the elementary step Al(CH3)2* + * → Al(CH3)* + CH3* on Ni(111) was studied in harmonic transition-state theory on r2SCAN+rVV10//rev-vdW-DF2 (remark: the same calculation in rev-vdW-DF2 missed its lab check on barriers), where its 200 °C forward rate constant, log10(k/s⁻¹) equals 12.2, its 300 °C forward rate constant, log10(k/s⁻¹) equals 12.2, its 400 °C forward rate constant, log10(k/s⁻¹) equals 12.2 and its log10(k_rev/s⁻¹) at 300 °C, per site at unit coverages equals 7.9.
Within harmonic transition-state theory on r2SCAN+rVV10//rev-vdW-DF2, HCOOH* dissociation to COOH* + H* on CO/Ru(0001) with 9.8 CO species/nm² (periodic surface cell of 1.02 square nanometres) (remark: the same calculation in rev-vdW-DF2 missed its lab check on clean surfaces' barriers) is found to have a 200 °C forward rate constant, log10(k/s⁻¹) of 2.6, a 300 °C forward rate constant, log10(k/s⁻¹) of 4.2, a 400 °C forward rate constant, log10(k/s⁻¹) of 5.4 and a log10(k_rev/s⁻¹) at 300 °C, per site at unit coverages of 3.2.
the reaction SiCH2CHCH2* → CH2CHCH2* + Si* on Co/Si-terminated CoSi(100) was studied in harmonic transition-state theory on optB88-vdW//rev-vdW-DF2 (remark: the same calculation in rev-vdW-DF2 missed its lab check on barriers), where its 200 °C forward rate constant, log10(k/s⁻¹) equals 3.4, its 300 °C forward rate constant, log10(k/s⁻¹) equals 5.0, its 400 °C forward rate constant, log10(k/s⁻¹) equals 6.1 and its log10(k_rev/s⁻¹) at 300 °C, per site at unit coverages equals 4.8.
the elementary step HCOOH* + * → HCO* + OH* on Rh(211) was studied in harmonic transition-state theory on r2SCAN+rVV10//rev-vdW-DF2 (remark: the same calculation in rev-vdW-DF2 missed its lab check on barriers; the slab's lower magnetic state isn't used), where its 200 °C forward rate constant, log10(k/s⁻¹) equals 5.7, its 300 °C forward rate constant, log10(k/s⁻¹) equals 6.8, its 400 °C forward rate constant, log10(k/s⁻¹) equals 7.5, its log10(k_rev/s⁻¹) at 300 °C, per site at unit coverages equals 0.1 and its common logarithm of the reaction probability per molecule striking the surface from the gas at 300 °C equals -0.1.
the decomposition of surface-bound N2H4 to 2 surface-bound NH2 fragments on nitrogen/titanium-terminated TiN(100) was studied in harmonic transition-state theory on optB88-vdW//rev-vdW-DF2 (remark: the same calculation in rev-vdW-DF2 missed its lab check on barriers), where its 200 °C forward rate constant, log10(k/s⁻¹) equals 10.5, its 300 °C forward rate constant, log10(k/s⁻¹) equals 11.0, its 400 °C forward rate constant, log10(k/s⁻¹) equals 11.4, its log10(k_rev/s⁻¹) at 300 °C, per site at unit coverages equals -6.3 and its common logarithm of the reaction probability per molecule striking the surface from the gas at 300 °C equals 0.0.
the reaction NH3* + I* → NH2* + HI* on Mo/N-terminated β-Mo2N(001) was studied in harmonic transition-state theory on RPBE//rev-vdW-DF2 (remark: the program warned about an electronic state), where its log10(kf/s⁻¹) at 200 °C, per site at unit coverages equals -9.8, its log10(kf/s⁻¹) at 300 °C, per site at unit coverages equals -5.9 and its log10(kf/s⁻¹) at 400 °C, per site at unit coverages equals -3.2.
Within harmonic transition-state theory on RPBE//rev-vdW-DF2, scission of surface-bound CH3C(CH3)NCCH2 into surface-bound CH3C(CH3)NC and CH2 on the Ni/Si termination of NiSi(111) is found to have a 200 °C forward rate constant, log10(k/s⁻¹) of 6.0, a 300 °C forward rate constant, log10(k/s⁻¹) of 7.2, a 400 °C forward rate constant, log10(k/s⁻¹) of 8.1 and a log10(k_rev/s⁻¹) at 300 °C, per site at unit coverages of 2.4.
the reaction MoBr2* → MoBr* + Br* on Mo(110) was studied in harmonic transition-state theory on r2SCAN+rVV10//rev-vdW-DF2 (remark: the same calculation in rev-vdW-DF2 missed its lab check on barriers; the barrier may be too low, as DFT didn't follow the whole path), where its 200 °C forward rate constant, log10(k/s⁻¹) equals 10.8, its 300 °C forward rate constant, log10(k/s⁻¹) equals 11.1, its 400 °C forward rate constant, log10(k/s⁻¹) equals 11.3 and its log10(k_rev/s⁻¹) at 300 °C, per site at unit coverages equals 9.8.